DFT results

| compound | symmetry | theory | calculated electronic band gap [eV] |
|---|---|---|---|
| ordered Cs1.5K0.5S | P-4m2 | hybrid DFT (HSE06) | 2.78 |